Compound & Case & Theory & Remark & Atoms-in-molecules (AIM) charge on O in the ground state [e] & Final-state partial charge on O from Bader analysis, including the charge of the core hole [e] \\
\hline
amorphous SiO2 with 4.1 OH per nm² & surface O atom (bonded to Si, and to Mo of the adsorbate; accepting an H bond from O; 0.7 Å below the adsorbate-free surface's top heavy atom) beside reacted Mo(NtBu)2(NMe2)2 (turned into C12H31MoN4 (with H from the slab, on O)), coverage 0.34 per nm² & r2SCAN on r2SCAN+rVV10 geometries & one small patch, and a learned potential made the glass; the surface is metastable, as it has a lower form; other products may be lower & -1.49 & -0.87 \\